Computed values

crystal; system; theory; nearest-neighbour C_ads–Ir_surf distance [Å]; largest C-C bond length inside the adsorbate [Å]; length of the C–H bond in the adsorbed state [Å]; length of the C–O bond in the adsorbed state [Å]
CCHCO adsorbed on Ir(111) already carrying 4.8 CH3C adsorbates per square nanometre; A = 1.03 nm²; rev-vdW-DF2; 1.98; 1.51; 1.10; 1.22